Calculated properties

formula; symmetry; method; remark; result; experiment
Pd; -; DFT (PBE); -; "D(E) averaged from about 0.2 eV below to about 0.2 eV above E_F 2.242 states/eV per atom; mean Fermi speed 2.753 10⁵ m/s; orientationally averaged unscreened plasma frequency 7.040 eV; product of resistivity and electron mean free path, averaged over directions 4.331 10⁻¹⁶ Ω m²"; plasma energy 6.5 eV (crystalline, Drude fit)
ZrHf2C2N; P3m1; MACE-MPA-0 (machine-learned potential); -; average volume per atom 12.4 A^3/atom; -
Fe4Pd; I4/mmm; DFT (PBE); -; net magnetization 2.22 μB per atom; -
ScInN2; Pmmn; PET-MAD-S 1.6 (machine-learned potential); without LO-TO splitting; top zone-centre optical mode 594 cm^-1; -